Within r2SCAN+rVV10//rev-vdW-DF2, the reaction Ir(C2H4)2(acac)* + H* → Ir(C2H4)2* + Hacac* on Ir(211) (Hacac: acetylacetone (enol), acac: acetylacetonate) (remark: the same calculation in rev-vdW-DF2 missed its lab check; DFT didn't follow the whole path) is found to have an E_a relative to separately adsorbed reactants of 0.89 eV. Within optB86b-vdW, a parallel bilayer of WSi2N4 in AbBcBbA AbBcBbA stacking (compressive normal stress of 2 GPa across the layers, letters run bottom to top, capital letters denote anions) (remark: not checked against measurements) is found to have an energy (enthalpy) relative to AbBcBbA BcCaCcB stacking of 100.37 meV per unit cell and a vertical separation between the closest atomic planes of neighboring layers of 3.259 Å. Within RPBE ΔSCF on r2SCAN+rVV10 geometries, a Cl atom (bonded to 3 Au of the surface) of the adsorbed product of the step MoO2Cl2 → MoO2Cl* + Cl* on bare Au(111) (coverage 0.86 per nm²) (remark: its lab check passed, but had no case like this; the real surface's full reconstruction is left out; the product may have lower forms) is found to have a Cl 2p3/2 core-level binding energy (CLBE, Fermi-level reference, aligned to one measured peak) of 197.56 eV. The band of the symmetric Ti-O stretch of O bonded to three Ti (the higher in wavenumber of 2 such; one mode per cell) on TiN(111), with a full layer of O in the places of the next N (0.9 nm² supercell) was studied in r2SCAN+rVV10 (remark: not checked against measurements; an idealized termination), where its IR intensity per cell with the field normal to the surface equals 140 km/mol. The band of the antisymmetric Hf-O stretch of OH bonded to two Hf (mixed with the antisymmetric Hf-O stretch of O bonded to two Hf and Mo; 2 modes per cell) at the reacting site before the step O-H* + O-MoO2Cl* → (O)2MoO2* + HCl (earlier: MoO2Cl2 binds at O-H and loses Cl as HCl) on hydroxylated monoclinic HfO2(001), with 7.6 bridging OH per nm² (1.1 nm² cell) was studied in PBEsol, where its average interatomic distance in the bonds that stretch equals 2.080 Å. Be(Zr) in ordered Hf0.5Zr0.5O2 (space group P21, #4) (ordered alloy) was studied in r²SCAN (remark: this charge state isn't settled), where its μ_Be in the PAW sphere at defect charge state q = +3 equals 0.00 μB. Within RPBE, Cl-for-Si substitution at the Σ9 (221)[1-10] STGB of fluorite-structured CoSi2 (solute concentration per unit boundary area: 0.79 nm⁻²) (remark: not checked against measurements) is found to have a lowest segregation energy relative to the same kind of site in bulk CoSi2 (negative if bound) of -0.80 eV. The etch step (*Si)SiCl3 + H2O(g) → *SiH + SiCl3(OH)(g) (H2O breaking the last Si-Si back bond; once the site has reacted with 2 Cl2) on Cl-terminated Si(100)-(2×1) (one Cl per dimer atom) (1.18 nm² supercell) was studied in r2SCAN+rVV10 (remark: includes the strain of a crowded layer; its k-points omit Γ, so the gap may be too wide), where its calculated E_gap (thin slab, incl. surface states, before reaction) equals 1.66 eV. Within PBEsol on rescaled r2SCAN geometries, I trapped at a vacancy of Ti in TiSi2 (space group Fddd) (remark: not checked against measurements; the small cell strains the interstitial, raising its energy) is found to have a common logarithm of the vacancy content per matrix atom that puts half of the I in I–vacancy complexes at 100 °C of -38.7, a common logarithm of the vacancy content per matrix atom that puts half of the I in I–vacancy complexes at 400 °C of -21.8 and a common logarithm of the vacancy content per matrix atom that puts half of the I in I–vacancy complexes at 800 °C of -14.0. Within r2SCAN+rVV10, vacancy-compensated Mg-doped ZrO2 in the antipolar Pbca structure, 6.25% Mg on cation sites, 3.12% V_O on O sites (epitaxial constraint: polar phase (111), biaxial strain +2%, orientation of lowest energy for this phase, 1 SQS, Zr30Mg2O62) is found to have a cell volume normalized per cation site of 34.55 Å³ and a mean biaxial stress (tension positive) of 7.2 GPa. Within PBEsol, the band of the symmetric Si-C stretch of CH3 bonded to Si (one mode per cell) at the reacting site before the step O-H* + O-SiMe2(NMe2)* → (O)2SiMe2* + HNMe2 (earlier: SiMe2(NMe2)2 binds at O-H and loses NMe2 as HNMe2) on hydroxyl-covered (0001) face of alpha-Al2O3 with 15.3 bridged OH groups/nm² (1.4 nm² supercell) (remark: not checked against measurements) is found to have an IR intensity per cell with the field normal to the surface of 0.1 km/mol. the elementary step MoF5* → MoF4* + F* on the Si termination of tetragonal MoSi2(112) at 6.5 nm⁻² Cl precoverage (1.24 nm² surface supercell) was studied in rev-vdW-DF2 (remark: this method missed its lab check on clean surfaces' barriers; the surface itself rearranges; the layer rearranges into a higher form than its reference, and a lower one may exist; may include a further rebuilding of the surface), where its activation energy from the adsorbed reactant equals 0.46 eV and its transition-state level on the energy profile, with the gas-phase reactant as zero equals -0.74 eV. the oxygen vacancy with added fluorine near the interface between Al2O3 and (001) germanium (0.4 Å into amorphous Al2O3 from interface 1, the upper Ge(001) face against Al2O3) was studied in HSE06 (remark: one site in one model), where its total spin moment in charge state +1 equals 0.00 μB, its closest-neighbor bond length of the F atom, to Al, charge state +1 equals 1.845 Å and its Q(F) from IAO analysis, charge state +1 equals -0.52 e. Within r²SCAN, the Mo(In)-Mg(In) complex in c-In2O3 (most stable configuration of each charge state) (remark: not checked against measurements) is found to have a minimum eigenvalue of the elastic dipole tensor P(q = +2), electron chemical potential at the VBM (positive for a defect that expands the host) of -6.9 eV, an intermediate principal value of the elastic dipole tensor (positive = expansive) for charge state +2, Fermi level at the VBM of -6.4 eV and a largest principal value of the elastic dipole tensor in charge state +2 with the Fermi level at the VBM (positive for lattice expansion) of -5.7 eV. An O atom (bonded to 2 In and 1 Ga at 1.81 to 2.15 Å) in amorphous In-Ga oxide (In:Ga = 1:2) (defect-free, quenched sample 6) was studied in r²SCAN (remark: such values missed their lab check; a learned potential made the glass), where its ¹⁷O quadrupolar coupling constant C_Q equals -4.05 MHz and its η_Q equals 0.86. An In atom (bonded to 4 O; 3.34 Å from the defect) at an O vacancy (charge +2; the missing O was bonded to 3 Ga; nearest metals Ga at 2.3 Å, Ga at 2.3 Å, Ga at 2.9 Å, Zn at 3.0 Å and Ga at 3.0 Å) in In-Ga-Zn oxide (amorphous, 1:4:1 metal atomic ratio) was studied in LAK on r2SCAN geometries (remark: such values missed their lab check, which had only other elements; a learned potential made the glass; includes a lasting rearrangement of the glass), where its ¹¹⁵In quadrupole coupling C_Q (eQV_zz/h) equals -176 MHz. Within HSE06, an O vacancy with added H near the interface of amorphous Al2O3 on ZnO(11-20) (0.5 Å from interface 1 on the amorphous Al2O3 side) (remark: one site in one model; a lower structure may be missing; the passivant doesn't stay bonded at the defect; its depth differs with its charge; includes a wider rearrangement of the stack; not checked against measurements) is found to have an E_bind(H) referenced to H interstitial 4.2 Å deep in a-Al2O3, E_F = E_V of ZnO, positive for binding of -1.30 eV, a H dissociation energy to an interstitial site 4.2 Å into a-Al2O3, midgap E_F of ZnO (positive if bound) of -1.30 eV and a H passivation (binding) energy vs. interstitial H at 4.2 Å depth in amorphous Al2O3, E_C − E_F = 0 in ZnO, positive if bound of -1.30 eV. Cl trapped at a vacancy of Si in Pd2Si (space group P-62m) (the lowest of the inequivalent Si sites, Cl next to 9 Pd, including the vacancy's formation, Cl taken from Cl2 gas, removed Si referred to the pure element) was studied in RPBE on rescaled r2SCAN geometries (remark: not checked against measurements), where its heat of solution without zero-point correction equals 2.47 eV and its zero-point-corrected dissolution energy (zero-point term from r²SCAN) equals 2.49 eV. substitutional Ta on the Zr site in amorphous ZrB2 (site average) was studied in r²SCAN (remark: not checked against measurements; a learned potential made the glass; some hops differ from the host atom's; sites were chosen for an easy hop of the host's atom), where its E_bind to an adjacent Zr vacancy (> 0 for attraction) equals -0.08 eV and its ΔQ relative to Zr self-diffusion (ΔE_m − E_b, vacancy mechanism, E_b > 0 for attraction) equals 0.97 eV. Within harmonic transition-state theory on rev-vdW-DF2, the reaction SiH3CH3* → SiH2CH3* + H* on Si-terminated NiSi2(111) precovered with 7.8 CO per nm² (1.15 nm² cell) (remark: this method missed its lab check on clean surfaces' barriers; an adsorbed state may be short-lived; the layer has a lower arrangement that the search missed; the surface itself rearranges; the layer is metastable) is found to have a log10 of the forward rate constant in s⁻¹ at 200 °C of 6.4, a log10 of the forward rate constant in s⁻¹ at 300 °C of 7.3 and a log10 of the forward rate constant in s⁻¹ at 400 °C of 7.9. Within PBEsol, Sb(i) in GaAs (in the lowest-lying minimum on its diffusion path) (remark: a rival form or path lies close; the same calculation in r2SCAN missed its lab check) is found to have a minimum eigenvalue of the elastic dipole tensor P(q = +1), electron chemical potential at the VBM (positive for a defect that expands the host) of 10.9 eV, an intermediate principal value of the elastic dipole tensor (positive = expansive) for charge state +1, Fermi level at the VBM of 14.3 eV and a largest principal value of the elastic dipole tensor in charge state +1 with the Fermi level at the VBM (positive for lattice expansion) of 24.7 eV. An ordered monolayer of the amine C6H7N (R-NH2 → RNH2*, R = phenyl) on pristine (001) facet of monoclinic-phase ZrO2 (molecules packed at 3.73 per nm², 1 to a cell) was studied in rev-vdW-DF2 (remark: this kind of calculation missed its lab check), where its molecular layer thickness, taken as the vertical distance from the uncoated surface's top atom to the layer's top atom, H not counted equals 4.6 Å. ZnO in the P63mc structure containing 5.9×10²⁰ titanium impurities per cubic centimeter on 1.39% of the zinc lattice positions (periodically doped with neutral impurities, r2SCAN cell parameters from before doping, excluding SOC) was studied in LAK on r2SCAN geometries (remark: not checked against measurements), where its electron–dopant scattering potential (rms matrix element × cell volume) for states 0.40 Å⁻¹ apart and 0.54 eV from the band edge equals 59 eV Å³. N adsorbed on clean Ru(10-10), coverage 6.5 nm⁻² (surface unit cell of 0.92 nm²) was studied in r2SCAN+rVV10 (remark: r2SCAN+rVV10's magnetism here may be an artefact), where its q_Ru from Bader analysis before modification, averaged over surface Ru that will bond to 1 added N equals -0.04 e, its ⟨q_Bader⟩ after modification, surface Ru coordinated by 1 added N equals 0.27 e, its average initial length of the Ru–Ru back bonds left unbroken by the modification, for surface Ru atoms that bond to 1 added N equals 2.637 Å and its average backbond length to Ru after the modification for surface Ru bound to 1 of the added N (intact backbonds only) equals 2.660 Å.